A surface Hf atom (bonded to 4 O and 2 F, and to O of the adsorbate; 1.0 Å below the adsorbate-free surface's top heavy atom) beside intact adsorbed HCOOH on fluorinated monoclinic HfO2(001) surface with 7.6 bridging F atoms per nm² (surface concentration Γ = 0.95 nm⁻²) was studied in r²SCAN ΔSCF on r²SCAN+rVV10 geometries (remark: its lab check passed, but had no case like this; one of several forms of this termination; the surface is metastable, as it has a lower form; its calibration, in a metal, may not carry over; less sure for a transition metal in a compound), where its Hf 4f7/2 core ionization energy (relative to the vacuum level of the surface with no adsorbate, calibrated using one experimental peak) equals 22.90 eV.

Within PBEsol ΔSCF on HSE06 geometries, an O atom (bonded to 1 H at 0.96 Å, 1 Zn at 1.99 Å, 1 In at 2.17 Å and 1 Hf at 2.36 Å; bonded to the added H; 0.1 Å into the amorphous InGa3Zn2O8 from the interface) at a Ga vacancy with added 2 H (charge +2; spin moment 1 μB; 2.3 Å into the amorphous InGa3Zn2O8 from the interface) in a stack of a-HfO2/a-InGa3Zn2O8 stack (remark: atoms' shifts narrowly missed their lab check; one small model of the interface; includes a wider rearrangement of the stack; an unsure alignment; atoms move off their sites; the passivant doesn't stay bonded at the defect) is found to have an initial-state (IS) core-level shift ΔEIS of O 1s, with the mean binding energy inside the defect-free amorphous InGa3Zn2O8 taken as zero of 0.80 eV and an O 1s final-state shift, referenced to the mean peak position in the interior of the pristine amorphous InGa3Zn2O8 of 0.68 eV.

An O(i)-H(i) pair in bixbyite yttrium(III) oxide (charge -1, C1 symmetry, atom: the defect's O, with 1 H, 4 Y and 6 O as neighbours) was studied in r²SCAN, where its on-site force constant along the stiffest axis (all other atoms fixed) equals 44.1 eV/Å², its on-site force constant along the intermediate principal axis (all other atoms fixed) equals 10.2 eV/Å² and its on-site IFC (softest axis, other atoms fixed) equals 8.99 eV/Å².

OH⁻-induced Si–C bond scission in Si(OH)3–CH3 (low-k OSG cluster model) in aqueous solution (with 2 extra explicit water molecules and 1 M etchant, via an associative route) was studied in ωB97M-V/C-PCM//B3LYP-D4 (remark: this method missed its lab check; the change with temperature is unreliable; B3LYP-D4 and ωB97M-V disagree, so the saddle may be misplaced), where its base-10 logarithm of the per-bond Eyring rate in s⁻¹ at 80 °C and an etchant concentration of 1 mol L⁻¹ equals -4.4.

The point defect Hf(i) in zircon (ZrSiO4) (in the lowest-energy configuration along its migration path) was studied in HSE06 (remark: not checked against measurements), where its min eig(Pij), elastic dipole tensor, q = +4, EF − E_VBM = 0 (positive for expansion) equals 16.6 eV, its intermediate principal value of the force dipole tensor (elastic dipole, positive for dilation of the crystal) in the +4 charge state, EF at the valence band top equals 28.4 eV and its most positive principal value of the elastic dipole tensor for charge state +4, Fermi level pinned at the VBM (positive for an expansive defect) equals 38.5 eV.

An ordered monolayer of the carboxylic acid C7H5F9O2 (R-COOH → RCOO* + H*, R = 1H,1H,2H,2H-perfluorohexyl, H* on a surface anion) on bare rutile TiO2(110) was studied in optB88-vdW on rev-vdW-DF2 geometries (remark: not checked against measurements; sensitive to the slab's thickness; a small difference, which magnifies errors; at one density or more, protons moved, so the layer isn't quite the equation's product), where its energy change per molecule added on taking the packing density from 2.61 to 3.49 per nm² (negative if energy is released) equals -1.5 eV.

Within PBEsol on HSE06 geometries, the point defect Zn(La) in hexagonal lanthanum(III) oxide (space group P-3m1) (charge 0, spin 1/2, about Cs symmetry, nucleus: La with 7 O at 2.32 to 2.84 Å, 5.28 Å from the atom with the most spin, mean of 2 alike) (remark: a lower, rearranged state exists; the isotropic part lacks core polarization) is found to have an isotropic part of the ¹³⁹La hyperfine tensor of -0.65 MHz and an anisotropic ¹³⁹La hyperfine coupling constant b (A∥ = a + 2b) of 3.44 MHz.

Within optB88-vdW//rev-vdW-DF2, OH adsorbed on the (111) face of iridium already covered with 1.9 cyclopentadienyl ligands per square nanometer (1.61 nm² surface supercell) (remark: the same calculation in rev-vdW-DF2 missed its lab check on clean surfaces; the layer has a lower arrangement that the search missed) is found to have a ΔE_form (ref. H2O(g) and H2(g)) of 0.06 eV.

Within G0W0@ωB97X-D3(BJ)//ωB97X-D3(BJ), gaseous CFI (name: fluoroiodomethylene) (remark: not checked against measurements) is found to have an electron binding energy of occupied level 6, numbered downward from the highest with degenerate levels taken together of 21.5 eV, an electron binding energy of occupied level 7, numbered downward from the highest with degenerate levels taken together of 23.4 eV and an electron binding energy of occupied level 8, numbered downward from the highest with degenerate levels taken together of 40.2 eV.

Within HSE06-D3(BJ)//r²SCAN+rVV10, the reaction Zr* + 4 F* + 2 H2(g) → ZrH2F2(g) + 2 HF(g) at the added Zr atom (originally bonded to 6 F) on β-ZrF4(100) with one added ZrF4 unit (1.54 nm² cell) (remark: r2SCAN+rVV10 missed its lab check on which materials etch) is found to have an overall reaction energy per atom removed of 5.89 eV.

An O atom (bonded to 3 In; to 4 In without the defect; 2.52 Å from the defect) at interstitial H (charge -1; as H on metal; nearest metals Ga at 1.6 Å, In at 2.5 Å, In at 2.8 Å, In at 3.0 Å and Ga at 3.2 Å) in amorphous indium-gallium oxide (2:1 In:Ga) was studied in LAK on r²SCAN geometries (remark: such values missed their lab check; a learned potential made the glass; usually not the lowest form at this charge), where its C_Q(¹⁷O) equals 2.53 MHz.

Within HSE06-D3(BJ)//r²SCAN+rVV10, the reaction Mg(C5H5)2(g) + NH2* → NH(MgC5H5)* + C5H6(g) (exchange with a surface group; the two bonds swap partners) at a surface Ga atom on otherwise clean In0.25Ga0.75N(10-10) (a neighbouring N bears H, 1.39 nm² cell) (remark: not checked against measurements; a higher saddle may lie on the way; a lower path may exist; crowded by its periodic images; one random arrangement of the alloy; the saddle covers only a later part of the step; the saddle covers only part of the step) is found to have an activation energy of the reverse reaction starting from the adsorbed products of 0.51 eV.

The point defect Ir(i) in wurtzite gallium mononitride (space group P6_3mc) (charge +2, spin 1/2, about Cs symmetry, nucleus: Ga with 4 N at 1.89 to 2.12 Å and 1 Ir at 2.54 Å, 2.54 Å from the atom with the most spin) was studied in DD-PBE0 on HSE06 geometries (remark: this charge is never the stable one), where its ⁶⁹Ga nuclear quadrupole coupling eQV_zz/h equals 53.5 MHz and its spin density integrated over the atom's Voronoi cell equals 0.003 electrons.

A Zn atom (bonded to 4 O; 2.37 Å from the defect) at interstitial H (charge -1; as a hydroxyl; nearest metals Zn at 2.4 Å, In at 2.6 Å, Ga at 2.6 Å, In at 2.7 Å and In at 2.9 Å) in amorphous In-Ga-Zn oxide (In:Ga:Zn = 3:1:1) was studied in LAK on r²SCAN geometries (remark: such values missed their lab check; a learned potential made the glass; metals trap two of the electrons, and in HSE06 such forms are almost never as stable as charge +1; includes a lasting rearrangement of the glass), where its QCC C_Q for Zn-67 equals 33.1 MHz.

Within DD-r²SCAN, a Be(Si)-Al(Si) pair in 4H-carborundum (space group P6_3mc) (lowest-energy configuration for each charge state) (remark: the spin is unsure; not checked against measurements) is found to have a lowest principal value of the force dipole tensor at defect charge q = 0 (positive when it dilates the crystal) of 0.0 eV, a P2 (q = 0), elastic dipole tensor eigenvalue with P1 ≤ P2 ≤ P3 (positive for expansion) of 6.8 eV and a largest eigenvalue of the defect force-dipole tensor at charge 0 (positive when the defect expands the lattice) of 8.1 eV.

the gas-phase ligand exchange Cu(dmap)2 + SiH3N(CH3)2 → Cu(N(CH3)2)(dmap) + SiH3OCH(CH2N(CH3)2)(CH3) (dmap: 1-dimethylamino-2-propoxide) was studied in r²SCAN-D4//ωB97X-D3(BJ) (remark: not checked against measurements), where its ΔrH(298 K) equals 42.2 kJ mol⁻¹.

A Zn(Al)-C(N) pair in wurtzite aluminium nitride (charge -1, spin 1/2, about C3v symmetry, nucleus: Al with 4 N at 1.85 to 1.90 Å, 3.74 Å from the atom with the most spin, mean of 6 alike) was studied in PBEsol on HSE06 geometries (remark: the isotropic part lacks core polarization), where its isotropic component of the aluminum-27 hyperfine interaction equals -1.38 MHz and its ²⁷Al anisotropic hyperfine constant b (A∥ = a + 2b) equals 0.31 MHz.

individual Hf atom on a free-standing 1H-MoTe2 membrane with a single-atom Mo vacancy was studied in r²SCAN+rVV10 (remark: not checked against measurements; the atom falls into the opening, which then holds it; leaving the opening costs more), where its ΔE‡ for passage through the sheet, relative to the landing site equals 0.00 eV.

A Zn atom (bonded to 4 O; 3.64 Å from the defect) at an O vacancy (charge 0; the missing O was bonded to 2 Ga and 1 Zn; nearest metals Ga at 1.2 Å, Ga at 1.6 Å, Zn at 2.5 Å, Ga at 3.1 Å and Ga at 3.3 Å) in amorphous gallium-zinc oxide (5:1 Ga:Zn) was studied in r²SCAN (remark: not checked against measurements; a learned potential made the glass; with the core hole its sign may differ), where its initial-state contribution to the Zn 1s binding energy shift from the average over Zn atoms in the defect-free film equals 0.02 eV and its initial-state Zn 1s core-level binding energy shift relative to the same atom in the defect-free structure equals -0.32 eV.

Within rev-vdW-DF2, an ordered monolayer of the thiol C10H5F17S (R-SH → RS* + ½ H2, R = 1H,1H,2H,2H-perfluorodecyl) on clean Nb(110) (3.26 molecules/nm², 1 per cell) is found to have a number of gauche defects in the chains of 0 per cell, an average number of molecule–surface bonds of 4 per molecule and a mean molecule–substrate sulfur–niobium bond distance of 2.62 Å.

The complex of an interstitial O atom and a substitutional P_Mo defect in Mo (molybdenum) (space group Im-3m) (108 atoms in the defect-free supercell) was studied in RPBE on rescaled r²SCAN geometries (remark: not checked against measurements; the interaction reaches far, so further shells and periodic images may matter; only an order of magnitude, with no vibrational entropy), where its log₁₀ K_pair at 100 °C (dilute-limit equilibrium ratio of pair concentration to the product of isolated-solute concentrations, all per host atom) equals 10.4 and its log₁₀ K_pair at 400 °C (dilute-limit equilibrium ratio of pair concentration to the product of isolated-solute concentrations, all per host atom) equals 6.0.

Within r²SCAN+rVV10, a surface C atom (bonded to 3 H, and to C of the adsorbate; 0.1 Å below the adsorbate-free surface's top heavy atom) beside reacted acetylacetone (enol) (turned into C6H11O2 (with CH3 from the slab, on Si)) on amorphous SiO2 with 2.1 OSiMe3 and 2.1 OH per nm² (coverage 0.69 per nm²) (remark: one small patch, and a learned potential made the glass; the surface is metastable, as it has a lower form; other products may be lower) is found to have a r(C-H) of 1.09 Å and a d(C–C) to the adsorbate of 1.52 Å.

Within LAK on r²SCAN geometries, a Zn atom (bonded to 4 O; 2.77 Å from the defect) at interstitial H (charge +1; as a hydroxyl; nearest metals Zn at 2.2 Å, Zn at 2.4 Å, Ga at 2.4 Å, In at 2.7 Å and Zn at 2.8 Å) in amorphous 1:3:6 indium-gallium-zinc oxide (remark: such values missed their lab check; a learned potential made the glass) is found to have a QCC C_Q for Zn-67 of -15.4 MHz.

Within transition-state theory with Eckart tunneling on CCSD(T)//ωB97X-D3(BJ) (ωB97X-V for some structures), the protonolysis reaction WF6 + CH3C(O)OH → W(CH3C(O)O)F5 + HF in the gas phase (remark: the same calculation in ωB97M-V missed its lab check on rates; its basis overbinds saddles with such heavy atoms, so the barrier is probably too low) is found to have a log₁₀ of the rate coefficient in cm³ molecule⁻¹ s⁻¹ at 100 °C in the high-pressure limit of -21.0, a log₁₀ of the rate coefficient in cm³ molecule⁻¹ s⁻¹ at 200 °C in the high-pressure limit of -19.6, a log₁₀ of the rate coefficient in cm³ molecule⁻¹ s⁻¹ at 300 °C in the high-pressure limit of -18.7 and a log₁₀ of the rate coefficient in cm³ molecule⁻¹ s⁻¹ at 400 °C in the high-pressure limit of -18.0.

Within HSE06 on r²SCAN geometries, an O atom (bonded to 3 Ga; 3.13 Å from the defect) at an O vacancy (charge +2; the missing O was bonded to 3 Ga; nearest metals Ga at 2.1 Å, Ga at 2.4 Å, Ga at 3.0 Å, Ga at 3.1 Å and Ga at 3.6 Å) in amorphous indium-gallium oxide (1:5 In:Ga) (remark: such values missed their lab check; a learned potential made the glass; includes a lasting rearrangement of the glass) is found to have a C_Q(¹⁷O) of -5.68 MHz.

Within DD-PBE0 on HSE06 geometries, a P(Si)-P(Si) pair in sinoite (disilicon dinitride oxide) (charge +1, spin 1/2, about C1 symmetry, nucleus: O with 1 P at 1.50 Å, 2.22 Å from the atom with the most spin) (remark: this charge is never the stable one) is found to have a Fermi contact hyperfine coupling a_iso of ¹⁷O of -236 MHz, an electron–nuclear dipolar coupling constant T for ¹⁷O (A∥ = A_iso + 2T) of -24.4 MHz, a ¹⁷O quadrupolar coupling constant CQ of -5.06 MHz and a spin density integrated over the atom's Voronoi cell of 0.170 electrons.

Within transition-state theory on r²SCAN+rVV10 with PBEsol's prefactor, one Mn adatom at the triangular-microfaceted B step of the Ru(0001) surface (remark: this method missed its lab check on barriers; the program warned about an electronic state; the slab's magnetism may be an artefact) is found to have a hop-over (roll-over) step-descent rate per path at 25 °C of 12 s⁻¹, a hop-over (roll-over) step-descent rate per path at 100 °C of 2200 s⁻¹, a hop-over (roll-over) step-descent rate per path at 250 °C of 860000 s⁻¹ and a hop-over (roll-over) step-descent rate per path at 400 °C of 2.4e+07 s⁻¹.

Within r²SCAN+rVV10, the reaction Ge-S + HCl → Ge-Cl + H-S of one molecule with one Ge-S bond in amorphous GeS2 (at one 2.27 Å bond picked as typical, with the attacked Ge bonded to 4 S, and the leaving S to 2 Ge at an angle of 82° to the bond) (remark: this method missed its lab check on reaction energies; a learned potential made the glass) is found to have a reaction energy ΔE referenced to the isolated molecule and the bare glass, negative if favorable of -0.13 eV.

Within transition-state theory with Eckart tunneling on r²SCAN-D4//ωB97X-D3(BJ), the protonolysis reaction Rh(CH3O)2F4(g) + CH3OH(g) → Rh(CH3O)3F3(g) + HF(g) (remark: the same calculation in ωB97M-V missed its lab check on rates) is found to have a log₁₀ of the rate coefficient in cm³ molecule⁻¹ s⁻¹ at 100 °C in the high-pressure limit of -23.6, a log₁₀ of the rate coefficient in cm³ molecule⁻¹ s⁻¹ at 200 °C in the high-pressure limit of -21.5, a log₁₀ of the rate coefficient in cm³ molecule⁻¹ s⁻¹ at 300 °C in the high-pressure limit of -20.1 and a log₁₀ of the rate coefficient in cm³ molecule⁻¹ s⁻¹ at 400 °C in the high-pressure limit of -19.1.

the gas-phase oxidative addition Rh[MeNC(Me)NMe](CO) + CH3CH2I → Rh[MeNC(Me)NMe](C2H5)I(CO) (Me-amd: N,N'-dimethylacetamidinate) was studied in ωB97X-D3(BJ), where its entropy change of the reaction at 298 K and 1 bar equals -186.0 J/(mol K) and its vibrational zero-point term in ΔrH equals 4.6 kJ mol⁻¹.

an α-In2Se3-type monolayer of In2Se2Te (Se-In-Se-In-Te from the bottom) (initialized polar with the tetrahedrally coordinated metal underneath the octahedrally coordinated one, then relaxed) was studied in LDA (remark: not checked against measurements; rough, as the gap is nearly or fully closed), where its distance between the top and bottom atomic planes equals 6.82 Å, its out-of-plane offset of the central anion from the metals' mean height, positive upward equals 0.459 Å, its perpendicular 2D polarization P⊥ (positive from bottom to top) equals -7.35 pC/m and its change in electrostatic potential from the vacuum below to the vacuum above equals -0.831 V.

atomic B on the N-terminated ε-TaN(10-11) surface (1.2 B atoms/nm², most stable site) was studied in rev-vdW-DF2, where its height h of B above the top atoms of the bare surface equals 0.13 Å, its B–N NN distance equals 1.46 Å, its B–Ta NN distance equals 2.30 Å and its net Bader charge of B equals 1.05 e.